Compound, System, Method, Remark, Result
Si4O5N2 (amorphous), "reaction Si-O + HF → Si-F + H-O of one molecule with one Si-O bond, single typical site: bond length 1.61 Å, Si under attack with 2 O and 2 N neighbors, departing O with 2 Si neighbors and a bond angle of 167°", PBE0-D3(BJ) on r2SCAN+rVV10 geometries, a learned potential made the glass, "calculated gap of the cell at Γ (before the molecule comes) 6.07 eV; calculated gap of the cell at Γ (with the molecule beside it, before it reacts) 6.10 eV; calculated gap of the cell at Γ (in the product) 6.11 eV"
wurtzite-structure GaN containing 25 at.% beryllium and 25 at.% hafnium relative to total cations, "0 GPa, Ga24Be12Hf12N48 quasirandom supercell, single configuration", LDA, the same calculation in r2SCAN+rVV10 missed its lab check, optical permittivity perpendicular to c 6.36; optical permittivity along c 6.59
gas-phase ion-pair dissociation e⁻ + SiH3(OCH2CF3) → SiH2(OCH2CF3)⁺ (rearranged) + H⁻ + e⁻, -, ωB97M-V//ωB97X-D3(BJ), not checked against measurements, thermochemical threshold energy at 0 K 9.56 eV
amorphous In-Ga-Zn oxide (In:Ga:Zn = 3:1:2), "In atom (neighbours O at 2.11, 2.11, 2.14, 2.17 and 2.19 Å; H at 2.40 Å; nearest metal In at 3.16 Å; 2.4 Å from the defect) at interstitial H (charge 0; as H on metal; nearest metals In at 2.4 Å, Zn at 2.7 Å, Zn at 2.8 Å, Zn at 3.0 Å and In at 3.1 Å)", r²SCAN, a learned potential made the glass; the structure isn't a minimum in HSE06; this form is never the stable one in HSE06, net s spin on the atom (in its PAW sphere) -0.008 electrons; net p spin on the atom (in its PAW sphere) -0.005 electrons; net d spin on the atom (in its PAW sphere) 0.005 electrons
hydroxylated (0001) surface of α-Al2O3 at a bridging OH coverage of 15.3 nm⁻², "band of the O-H stretch of OH bonded to two Al (the higher in wavenumber of 2 such; 2 modes per cell) at the reacting site before the step O-H* + MoOCl4 → O-MoOCl3* + HCl, slab model with a cell area of 1.4 nm²", rev-vdW-DF2, such values missed their lab check in r2SCAN+rVV10, harmonic wavenumber (intensity-weighted mean) 3732 cm-1
W-doped Σ3 (112)[1-10] symmetric tilt grain boundary of fcc Ir, one impurity atom per 0.72 nm², r²SCAN, only its sign was checked against measurements, Rice-Wang change in the work of separation per solute atom (negative if embrittling) (solute at its most stable site on either fracture surface) -0.29 eV; change in the work of separation per area (solute at its most stable site on either fracture surface) -0.06 J/m²
MoO2Cl2 adsorbed on the fluorinated m-ZrO2(-111) surface with a surface F density of 18.0 nm⁻², associative (non-dissociative) adsorption at 0.75 nm⁻², r2SCAN+rVV10, "not checked against measurements; the surface is metastable, as it has a lower form; a bond of the surface opens", adsorption energy (negative if bound) -1.05 eV
"strontium-doped Hf0.5Zr0.5O2 in the polar Pca2_1 phase, Sr on 3.12% of cation sites with compensating V_O on 1.56% of O sites", "(001)-oriented film at -1% biaxial strain, single Zr16Hf15SrO63 special quasirandom structure", r2SCAN+rVV10, not checked against measurements, mean static permittivity (at fixed strain) 22.3; static permittivity normal to the film (at fixed strain) 24.3; mean optical permittivity 4.85; static permittivity along the long axis a (at fixed strain) 19.5; static permittivity along b (at fixed strain) 23.0; static permittivity along the polar axis c (at fixed strain) 24.3
polar orthorhombic (Pca21) Hf0.5Zr0.5O2 with La on 3.12% of the cation sites and Ta on 3.12% of the cation sites, "stress-free, one quasi-random Hf15Zr15LaTaO64 cell, uniform polarization reversal with the polar and spacer layers swapping roles", r²SCAN, the same calculation in r2SCAN+rVV10 missed its lab check; another path to the same state is lower; real films switch at far lower fields, intrinsic coercive field from the path's steepest slope (forward) 10.6 MV/cm; intrinsic coercive field from the path's steepest slope (backward) 11.3 MV/cm
wurtzite-structure AlN containing 25 at.% calcium and 12.5 at.% tantalum relative to total cations, "0 GPa, one Al30Ca12Ta6N48 quasirandom supercell, spatially uniform +P to −P switching through P6_3/mmc", r2SCAN+rVV10, -, mean travel of the anions relative to the cations 1.154 Å; effective charge of an anion over its travel -3.06 e
the intermediate in the aqueous cleavage of the Si-H bond of Si(GeH3)2F-H (a cluster model of SiGe) by HF, "3 further explicit waters, etchant at 1 mol/L, associative path; at this point: adduct", B3LYP-D4/C-PCM, -, Si-H distance (bond to the leaving group) 1.484 Å
"the aqueous cleavage of the Ga-O bond of Ga(OH)2(H2O)-OSn(OH)3 (a cluster model of an oxide of In, Ga, Zn or Sn, such as IGZO or ITO) by H2O2 (keeping its O-O bond)", "3 further explicit waters, etchant at 1 mol/L, a path on which the metal first binds the new group", r2SCAN-D4/SMD//B3LYP-D4, "this method missed its lab check; the change with temperature is unreliable; the metal has fewer neighbors than in many solids, so may react far more easily than its film; the metal may hold too few waters; ωB97M-V's barriers on metals are below measured ones; forms with a further bridge, which can be much lower, were left out", "log10 of the Eyring rate per bond in s⁻¹ (80 °C, 1 mol/L of etchant) 3.9"
hydroxylated bixbyite In2O3(111) (3.4 bridging OH nm⁻²), "reaction O-H* + SiH(NMe2)3 → O-SiH(NMe2)2* + HNMe2 (first ligand exchange), 1.78 nm² simulation cell", rev-vdW-DF2//r2SCAN+rVV10, r2SCAN+rVV10 missed its lab check on barriers, "activation barrier (from the adsorbed state) 0.61 eV; transition-state energy (relative to the separated reactants) -0.25 eV; reverse barrier (from the adsorbed products) 1.38 eV; overall barrier (largest rise from any state to a later one, desorption included) 0.61 eV"
otherwise chlorine-covered silicon (001)-(2×1) surface with SB steps in the rebonded configuration, "reaction Cl* + H* → HCl(g) (recombinative desorption) at two neighbouring rebonded atoms at a step's foot (Si-Cl and Si-H), 4.73 nm² simulation cell", transition-state theory on HSE06-D3(BJ)//r2SCAN+rVV10 with a ωB97M-V cluster correction, r2SCAN+rVV10 missed its lab check on barriers; the products lie above the transition state; the saddle may be that of another motion, log10 of the rate constant of crossing the barrier in s⁻¹ (400 °C) -8.0; log10 of the rate constant of crossing the barrier in s⁻¹ (600 °C) -2.9; log10 of the rate constant of crossing the barrier in s⁻¹ (800 °C) 0.3; log10 of the rate constant of crossing the barrier in s⁻¹ (1000 °C) 2.6
the reaction SiH2Br* → SiHBr* + H* on Si-terminated NbSi2(10-12), -, harmonic transition-state theory on RPBE//rev-vdW-DF2, further bonds break past the saddle, "log10 of the forward rate constant in s⁻¹ (200 °C) 13.0; log10 of the forward rate constant in s⁻¹ (300 °C) 13.1; log10 of the forward rate constant in s⁻¹ (400 °C) 13.1; log10 of the backward rate constant in s⁻¹ (300 °C, per site at unit coverages) 9.8"
cassiterite (O2Sn), "H interstitial defect next to a Sn vacancy, charge -2, spin 1/2, about C1 symmetry, nucleus: Sn with 6 O at 1.94 to 2.13 Å, 2.1 Å from the atom with the most spin", r2SCAN on HSE06 geometries, the isotropic part lacks core polarization, isotropic ¹¹⁹Sn hyperfine coupling a 172 MHz; axial ¹¹⁹Sn hyperfine coupling b (A∥ = a + 2b) 6.10 MHz